{"formula": "orthorhombic lutetium scandium hafnium oxide (LuScHfO₅)", "sg": "Cmc2₁", "case": "vanadium-for-Hf substitution, substitution level 1/4", "xc": "PBEsol", "cell spin magnetic moment [μ_B]": 1, "largest atomic spin magnetic moment [μ_B]": 0.774}
{"formula": "monoclinic cobalt nickel germanide (CoNi₇Ge₄)", "sg": "Pm", "case": "v(Ni)⁰ center (site 3 of 7), 24-atom supercell, referenced to the pure elements", "xc": "r2SCAN", "E_f [eV]": 0.48}
{"formula": "rhombohedral intermetallic La₂IrAg", "sg": "R3̄m", "xc": "HISS", "remark": "doubtful", "electronic density of states near the Fermi level (within about 0.2 eV) [states/eV per atom]": 0.312}
{"formula": "Co4Al3Ga5", "sg": "P-43m", "xc": "PET-OMat-S (machine-learned potential)", "cell volume per atom [Å^3/atom]": 15.1}
{"formula": "cubic manganese titanium fluoride (MnTiF₆)", "sg": "Fm3̄m", "case": "v(Ti)⁰ center, calculated in a cell of 32 atoms", "xc": "PBEsol", "cell spin magnetic moment [μ_B]": 16, "largest atomic spin magnetic moment [μ_B]": 4.085}
{"formula": "trigonal Zn₅HgS₃Te₃", "sg": "P3m1", "case": "Al(Zn) center (site 1 of 5), substitution level 1/15", "xc": "HSE06", "remark": "doubtful", "cell spin magnetic moment [μ_B]": 0.000, "largest atomic spin magnetic moment [μ_B]": 0.000}
{"formula": "tetragonal hafnium cobalt boride (Hf₂Co₆B)", "sg": "P4/mmm", "xc": "HISS", "remark": "doubtful: the cells may be in different spin or electronic states, so their differences needn't come from the stated change", "electronic density of states near the Fermi level (within about 0.4 eV) [states/eV per atom]": 0.330, "electron spin polarization in an energy window around EF [%]": 11.53, "largest atomic spin magnetic moment [μ_B]": 1.584}
{"formula": "Pd4NiCuSn2", "sg": "Pmmm", "case": "Ag substituting for Ni, 1 in 4", "xc": "r2SCAN", "electronic density of states near the Fermi level (within about 0.4 eV) [states/eV per atom]": 0.407}
{"formula": "monoclinic La₆PSb₅", "sg": "C2/m", "xc": "r2SCAN+SOC", "remark": "doubtful: it includes the strain energy of another functional's geometry", "E_form [eV/atom]": -1.57}
{"formula": "cubic platinum sulfide (PtS₂)", "sg": "Fd3̄m", "case": "S(Pt)⁰ center, sulfur-rich, 24 atoms/cell", "xc": "PET-OMat-S (machine-learned potential)", "E_f [eV]": 1.57}
{"formula": "PtSi2", "sg": "Pnnm", "case": "(001) surface, 12.5 Å film", "xc": "HSE06", "remark": "doubtful: it includes the strain energy of another functional's geometry", "surface energy per unit area [J m-2]": 1.46}
{"formula": "AgCuF6", "sg": "R-3", "case": "(10-10) surface, 6.1 Å film", "xc": "r2SCAN+rVV10", "electron affinity [eV]": 8.61}